PBE predicts that Cu5FBr4 [I4/mmm] (remark: doubtful) has an electronic density of states near the Fermi level (within about 0.2 eV) of 0.056 states/eV per atom.
PBEsol gives tetragonal Mn$_{2}$Co$_{3}$Ni$_{3}$ [#115] (uniaxial strain ε = -1% along [001]) an electronic density of states near the Fermi level (within about 0.2 eV) of 1.419 states/eV per atom, a spin polarization around the Fermi energy of 22.21 % and a largest atomic spin magnetic moment of 2.710 μB.
r2SCAN+rVV10 gives PtB [P63/mmc] an electronic density of states near the Fermi level (within about 0.2 eV) of 0.368 states/eV per atom and an average v$_{F}$ of 6.259 10⁵ m/s.
PBEsol predicts that Rh2P [Fm-3m] has an electronic density of states near the Fermi level (within about 0.2 eV) of 0.309 states/eV per atom, an average v$_{F}$ of 8.785 10⁵ m/s, an intraband plasma frequency ω$_{p}$ (isotropic average) of 6.770 eV and a product of resistivity and electron mean free path, averaged over directions of 9.635 10⁻¹⁶ Ω m².
LDA (VWN) predicts that AlCo [P-6m2] (on the lattice of TiCo) has an electronic density of states near the Fermi level (within about 0.2 eV) of 0.714 states/eV per atom, an average v$_{F}$ of 4.207 10⁵ m/s, a spin polarization around the Fermi energy of -23.41 % and a largest atomic spin magnetic moment of 0.664 μB.
revPBE gives orthorhombic RuCo$_{2}$Ni [#25] an electronic density of states near the Fermi level (within about 0.2 eV) of 1.192 states/eV per atom, an average v$_{F}$ of 2.357 10⁵ m/s, a spin polarization around the Fermi energy of -9.26 % and a largest atomic spin magnetic moment of 1.826 μB.
PBE predicts that hexagonal Pd$_{3}$Ni$_{3}$GeSi$_{2}$ [#174] has an electronic density of states near the Fermi level (within about 0.2 eV) of 0.262 states/eV per atom.
PBE gives Nb4MoCN4 [R3m] an electronic density of states near the Fermi level (within about 0.2 eV) of 0.457 states/eV per atom.
WC gives Pb2ZrRuO6 [P4/mmm] an electronic density of states near the Fermi level (within about 0.2 eV) of 0.357 states/eV per atom, a spin polarization around the Fermi energy of -21.79 % and a largest atomic spin magnetic moment of 1.039 μB.
LDA predicts that trigonal NbMo$_{2}$S$_{3}$Se$_{3}$ [#156] ((0001) biaxial strain, ε = +0.75%) has an electronic density of states near the Fermi level (within about 0.2 eV) of 0.297 states/eV per atom.
revTPSS predicts that LiNbNCl [P-6m2] has an electronic density of states near the Fermi level (within about 0.2 eV) of 0.504 states/eV per atom.
PBEsol gives Au2CuAl [P-6m2] (at 4 GPa) (remark: doubtful) an electronic density of states near the Fermi level (within about 0.2 eV) of 0.226 states/eV per atom.
GFN1-xTB (tight binding) predicts that rhombohedral Si$_{5}$CGe$_{4}$ [#160] (uniaxial strain ε = -2% along [0001]) has an electronic density of states near the Fermi level (within about 0.2 eV) of 0.057 states/eV per atom, a strain energy of 3.857 meV per atom and a uniaxial stress (tension positive) of -3.011 GPa.
r2SCAN predicts that trigonal In$_{3}$NSb$_{2}$ [#156] has an electronic density of states near the Fermi level (within about 0.2 eV) of 0.204 states/eV per atom.
WC gives hexagonal IrCo$_{2}$Ni [#187] (using the FeCo$_{2}$Ni cell parameters) an electronic density of states near the Fermi level (within about 0.2 eV) of 1.189 states/eV per atom, an average v$_{F}$ of 2.965 10⁵ m/s, a spin polarization around the Fermi energy of -23.55 % and a largest atomic spin magnetic moment of 1.682 μB.
PBE gives a two-dimensional crystal of MoReS$_{4}$ an electronic density of states near the Fermi level (within about 0.2 eV) of 0.555 states/eV per atom.
r2SCAN gives HfOsSi [P-62m] (remark: doubtful: the average over energy may be far from the value at the Fermi level itself, and can even change the other way) an electronic density of states near the Fermi level (within about 0.2 eV) of 0.406 states/eV per atom.
LDA gives CuSn3 [C2/m] (at 6 GPa) an electronic density of states near the Fermi level (within about 0.2 eV) of 0.422 states/eV per atom.
PBE gives orthorhombic Ga$_{2}$Sb$_{3}$P$_{3}$As$_{2}$ [#44] (using the Ga$_{2}$Al$_{3}$P$_{3}$As$_{2}$ cell parameters) an electronic density of states near the Fermi level (within about 0.2 eV) of 0.365 states/eV per atom.
r2SCAN+rVV10 gives SrCuZnGe2 [I-4m2] (+1.5% biaxial strain in the (001) plane) an electronic density of states near the Fermi level (within about 0.2 eV) of 0.230 states/eV per atom.
LDA predicts that B1 ScS has an electronic density of states near the Fermi level (within about 0.2 eV) of 0.489 states/eV per atom and an average v$_{F}$ of 7.680 10⁵ m/s.
PBE gives PtAg3Sn4 [P2/m] an electronic density of states near the Fermi level (within about 0.2 eV) of 0.365 states/eV per atom.
r2SCAN+rVV10 gives rhombohedral TaSe$_{2}$ [#166] an electronic density of states near the Fermi level (within about 0.2 eV) of 0.490 states/eV per atom and an average v$_{F}$ of 5.514 10⁵ m/s.
PBEsol gives SnGe3 [P-4m2] an electronic density of states near the Fermi level (within about 0.2 eV) of 0.053 states/eV per atom.
LDA predicts that hexagonal HfWN$_{2}$ [#187] has an electronic density of states near the Fermi level (within about 0.2 eV) of 0.346 states/eV per atom and an average v$_{F}$ of 2.806 10⁵ m/s.
PBEsol gives rhombohedral Hf$_{2}$Ti$_{3}$N$_{5}$ [#166] ((0001) biaxial strain, ε = +2%) an electronic density of states near the Fermi level (within about 0.2 eV) of 0.393 states/eV per atom.
PBE gives tetragonal AgCuSn [#107] an electronic density of states near the Fermi level (within about 0.2 eV) of 0.296 states/eV per atom and an average v$_{F}$ of 10.18 10⁵ m/s.
PBEsol predicts that tetragonal ZnCu [#99] (remark: doubtful) has an electronic density of states near the Fermi level (within about 0.2 eV) of 0.239 states/eV per atom.
RPBE gives tetragonal Sb$_{2}$POI [#129] (remark: doubtful) an electronic density of states near the Fermi level (within about 0.2 eV) of 0.076 states/eV per atom.
r2SCAN+rVV10 predicts that AuCu3-type YPt$_{3}$ has an electronic density of states near the Fermi level (within about 0.2 eV) of 0.638 states/eV per atom and an average v$_{F}$ of 4.327 10⁵ m/s.
PBEsol predicts that Cu3PAs [P-6m2] has an electronic density of states near the Fermi level (within about 0.2 eV) of 0.745 states/eV per atom.
SCAN gives B2 AuMg [#221] an electronic density of states near the Fermi level (within about 0.2 eV) of 0.265 states/eV per atom.